NbScSi (No. 139) | r2SCAN meta-GGA | N_3d(E_F) of Sc in states/(eV·Sc atom) 0.83 | N_4d(E_F) of Nb in states/(eV·Nb atom) 0.90 | N_3p(E_F) of Si in states/(eV·Si atom) 0.32
Sc4GeBr6 (No. 55) | r²SCAN+rVV10 | N_3d(E_F) of Sc in states/(eV·Sc atom) 0.99 | N_4s(E_F) of Ge in states/(eV·Ge atom) 0.001 | N_4p(E_F) of Ge in states/(eV·Ge atom) 0.035 | N_4p(E_F) of Br in states/(eV·Br atom) 0.040